Computed values

At the PBEsol+DMFT level, Sc$_4$FeAl$_3$ (P4/mmm, tetragonal) shows a largest paramagnetic-state d-shell local moment at long times of 0.183 μB, a highest instantaneous on-site magnetic moment of the d electrons of 1.680 μB and a mass enhancement factor of 1.071.